P63mc GaN(10-10) on P-3m1 MgO2H2(0001) was studied in r2SCAN+rVV10, where its interfacial work of separation equals 0.943 J m-2, its shortest distance across the interface equals 1.75 Å and its dipole potential step across the interface equals 3.97 eV.
Within r2SCAN+rVV10, Fm-3m LiCl(100) on P42/nmc HfO2(001) is found to have an interfacial work of separation of 1.09 J m-2, a shortest distance across the interface of 1.90 Å and a dipole potential step across the interface of -0.921 eV.
Within r2SCAN+rVV10, monoclinic HfZrO4 (001) [ferroelectric hafnia (100)] grown on GeAsSe (001) is found to have an interfacial work of separation of 0.507 J m-2, a shortest distance across the interface of 2.93 Å and a dipole potential step across the interface of 0.933 eV.
Within DFT (r2SCAN), tetragonal Ti4Ga2N in #123 is found to have a net magnetization of 0.00 μ_B/atom.
Within r2SCAN+rVV10 with HSE06 band edges, InP (110)/AlInAs2 (100) [zincblende (110)] is found to have a valence band lineup (InP measured from AlInAs2) of -0.263 eV and a conduction band lineup (InP measured from AlInAs2) of -0.279 eV.
Fm-3m CaF2(110) on Cmcm CaPtO3(110) was studied in r2SCAN+rVV10 with HSE06 band edges, where its valence band lineup (CaF2 measured from CaPtO3) equals -3.43 eV and its conduction band lineup (CaF2 measured from CaPtO3) equals 2.96 eV.
Within r2SCAN+rVV10, RuO2 (100) grown on BaZrO3 (100), lattice match 3 is found to have a shortest distance across the interface of 1.81 Å and a dipole potential step across the interface of 0.914 eV.
CaMoO4 (001) grown on Cu2ZnSnS4 (001), lattice match 2 was studied in r2SCAN+rVV10, where its interfacial work of separation equals 0.696 J m-2, its shortest distance across the interface equals 2.08 Å and its dipole potential step across the interface equals -0.517 eV.
I4/mmm In(101) on F-43m AlSb(111)B was studied in r2SCAN+rVV10 with HSE06 band edges (remark: this method failed a lab check: a barrier's change between two metals on one substrate), where its Ec − EF at the interface equals 1.12 eV and its EF − Ev at the interface equals 0.432 eV.
Within r2SCAN+rVV10, AlF3 (10-11) grown on CaCO3 (0001), lattice match 2 is found to have an interfacial work of separation of 2.04 J m-2, a shortest distance across the interface of 1.95 Å and a dipole potential step across the interface of 2.78 eV.
Within r2SCAN+rVV10, Ti5Si3 (10-10) grown on AlN (10-10) (remark: this method failed a lab check: work of separation) is found to have an interfacial work of separation of 2.80 J m-2.
P63/mmc Tm(10-11) on Pnma Sr2Sn(001) was studied in r2SCAN+rVV10 (remark: this method failed a lab check: work of separation), where its interfacial work of separation equals 1.36 J m-2.
γ′-Ni3Al in #221 was studied in DFT (r2SCAN), where its incompressibility equals 203 GPa. In the lab, it shows a bulk modulus of 174 GPa.
Within r2SCAN+rVV10 with HSE06 band edges, BaF2 (110)/CuAlS2 (110) is found to have a valence band lineup (BaF2 measured from CuAlS2) of -3.54 eV and a conduction band lineup (BaF2 measured from CuAlS2) of 2.16 eV.
P21/m HfTe3(001) on Fm-3m HgF2(100) was studied in r2SCAN+rVV10, where its shortest distance across the interface equals 2.22 Å and its dipole potential step across the interface equals -2.42 eV.
Within r2SCAN+rVV10, Os (0001) grown on Ho (0001) is found to have an interfacial work of separation of 4.33 J m-2, a shortest distance across the interface of 2.65 Å and a contact potential difference Φ(Os) − Φ(Ho) of 2.12 eV.
Within r2SCAN+rVV10, VTc (100) grown on TiO2 (100) (P42/mnm) (remark: this method failed a lab check: work of separation) is found to have an interfacial work of separation of 2.74 J m-2.
I4/mcm W5Si3(100) on P63mc AlN(10-10) was studied in r2SCAN+rVV10, where its shortest distance across the interface equals 1.93 Å and its dipole potential step across the interface equals 0.598 eV.
Within r2SCAN+rVV10, orthorhombic Ca3Hf2O7 in #36 (partner: Al(001)) is found to have a r2SCAN+rVV10 work of adhesion Wad with Al(001) of 1.17 J m-2, a r2SCAN+rVV10 wetting ratio with Al(001) of 0.48 and an interfacial energy γ with the aluminum (001) surface calculated using r2SCAN+rVV10 of 1.19 J m-2.
Within DFT (r2SCAN), hexagonal Hf5Al3N in #193 is found to have a density of 10.33 g/cc, an E_hull (compound itself excluded from the hull) of 50 meV per atom, a cohesive energy (E_coh) of 6.01 eV atom⁻¹ and a total DOS at the Fermi energy of 0.56 per eV per atom.
a CaSnxGe1−xO3 (x = 0.5)/PbTiO3 heterostructure, strained to LaAl0.5Ga0.5O3 (001) was studied in a dielectric-dependent hybrid+SOC, where its valence band lineup (CaSn0.5Ge0.5O3 measured from PbTiO3) equals -1.97 eV, its theoretical Eg(CaSn0.5Ge0.5O3) equals 4.90 eV and its theoretical Eg(PbTiO3) equals 2.24 eV.
Ge (100) grown on tetragonal HfO2 (001) was studied in r2SCAN+rVV10, where its interfacial work of separation equals 0.921 J m-2, its shortest distance across the interface equals 1.93 Å and its dipole potential step across the interface equals 0.223 eV.
Within HSE06+SOC, In0.375Ga0.625As/In0.5625Ga0.4375P on In0.25Ga0.75As(001) is found to have a conduction band lineup (In0.5625Ga0.4375P measured from In0.375Ga0.625As) of 0.445 eV, a valence band lineup (In0.375Ga0.625As measured from In0.5625Ga0.4375P) of 0.446 eV, a theoretical Eg(In0.375Ga0.625As) of 0.770 eV and a theoretical Eg(In0.5625Ga0.4375P) of 1.66 eV.
Within r2SCAN+rVV10, LiF (100) grown on Ba2MgWO6 (100) is found to have an interfacial work of separation of 1.32 J m-2, a shortest distance across the interface of 2.01 Å and a dipole potential step across the interface of -0.511 eV.
Fm-3m Al(100) on Fm-3m RbF(100) was studied in r2SCAN+rVV10, where its shortest distance across the interface equals 3.34 Å and its dipole potential step across the interface equals 1.20 eV.
rhombohedral CoNiSi4 in #166 was studied in DFT (r2SCAN), where its incompressibility equals 188 GPa.
P-3m1 MgCl2(0001) on P-3m1 CaZn2As2(0001) was studied in r2SCAN+rVV10, where its interfacial work of separation equals 0.222 J m-2, its shortest distance across the interface equals 3.18 Å and its dipole potential step across the interface equals -0.351 eV.
the interface between ZrSi2 and Si (110), with interfacial Pt was studied in DFT (r2SCAN), where its interface energy per unit area equals 0.630 J m-2.
Ba4Sb2O (001)/Si (110), lattice match 3 was studied in r2SCAN+rVV10 with HSE06 band edges, where its valence band lineup (Ba4Sb2O measured from Si) equals -0.0421 eV and its conduction band lineup (Ba4Sb2O measured from Si) equals -0.202 eV.
Within r2SCAN+rVV10, Ta2C (10-10) grown on MgSiN2 (100) (remark: this method failed a lab check: work of separation) is found to have an interfacial work of separation of 4.06 J m-2.
Fm-3m ZrO2(111) on C2/m HgCdO2(100) was studied in r2SCAN+rVV10 with HSE06 band edges, where its valence band lineup (ZrO2 measured from HgCdO2) equals -0.802 eV and its conduction band lineup (ZrO2 measured from HgCdO2) equals 2.34 eV.
Within DFT (r2SCAN), the (010) facet of monoclinic TaW4 in #12 is found to have an E_vac − EF of 4.78 eV.